1. MnIn2F6 (P-1): HSE06 calculated band gap 3.55 eV
2. A15 V3Ni: r2SCAN calculated band gap 0.00 eV; vs measured: band gap 0 eV (A15, a metal, no gap)
3. HgNpSnCl6 (P312): r²SCAN+rVV10 calculated band gap 0.71 eV
4. Tl3Pu2HfSe6 (C2/m): HSE06 calculated band gap 0.37 eV